Computed values

Mo3Ti3Ge2Si [P-62m], under uniaxial strain of +2% in the [0001] direction, other dimensions fixed by DFT (PBEsol) -> mean density of states in a window of roughly ±0.2 eV centred on EF 0.894 states/eV per atom, strain-induced change in total energy 5.088 meV atom⁻¹, uniaxial stress (tension positive) 5.165 GPa
Mn-Ru-Ni-Al compound MnRuNiAl [F-43m], +0.75% [001] uniaxial strain by r2SCAN meta-GGA -> mean density of states in a window of roughly ±0.2 eV centred on EF 0.396 states/eV per atom, average Fermi velocity 1.978 10⁵ m/s, spin polarization P close to the Fermi level 75.73 %, max. atomic spin moment ms 3.490 μ_B, strain-induced change in total energy 0.434 meV atom⁻¹, uniaxial stress (tension positive) 1.417 GPa
Ga2In2P3Sb [R3m] by SG4 -> mean density of states in a window of roughly ±0.2 eV centred on EF 0.031 states/eV per atom
TaNb2S2Se4 [P3m1] by r2SCAN+rVV10+SOC -> mean density of states in a window of roughly ±0.2 eV centred on EF 0.607 states/eV per atom
InLiSn [F-43m] by OFR2 -> mean density of states in a window of roughly ±0.2 eV centred on EF 0.430 states/eV per atom, average Fermi velocity 10.92 10⁵ m/s
Fe-Ni compound FeNi5 [Cmmm], in the PdNi5 lattice by vdW-DF-C09 -> mean density of states in a window of roughly ±0.2 eV centred on EF 1.037 states/eV per atom, spin polarization P close to the Fermi level -67.71 %, max. atomic spin moment ms 2.810 μ_B
W-Pt-Hg compound WPtHg [P4/nmm], in the WPtAg lattice by rev-vdW-DF2 -> mean density of states in a window of roughly ±0.2 eV centred on EF 0.486 states/eV per atom
Nb4Ru [I4/m] by DFT (PBEsol) -> mean density of states in a window of roughly ±0.2 eV centred on EF 0.657 states/eV per atom, G_VRH 75.99 GPa, Young's modulus (Voigt–Reuss–Hill average) 203.7 GPa, elastic constant C11 320.3 GPa, elastic constant C12 165.8 GPa, elastic constant C13 148.5 GPa